DFT results

rev-vdW-DF2//r²SCAN+rVV10 predicts that tricarbonyl(cycloheptatriene)molybdenum adsorbed on a full inhibitor layer of acetic acid (bound by AcOH + OH* → C2H3O2* + H2O; 3.4 per nm²), less one molecule per cell, on a-SiO$_{2}$ (4.1 OH/nm²) (1.45 nm² periodic slab model) (remark: not checked against measurements; one patch of a glass that a learned potential made; the slab has a lower form) has a molecular adsorption energy (negative if bound) of -0.69 eV.